Computed values

1. rhombohedral sodium lanthanum oxide (space group R-3m): DFT (r2SCAN) ε(0) 20
2. trigonal Br6 Na2 Zr1 (space group P-31m): r2SCAN+rVV10 ε(0) 6
3. rhombohedral Ca1 Hf2 Mg1 N4 (space group R-3m): DFT (r2SCAN) ε(0) 50
4. monoclinic molybdic oxide (space group Pm): r2SCAN+rVV10 ε(0) 21; vs lab value: MoO3 (Pnma): static permittivity 17 (at 1 kHz)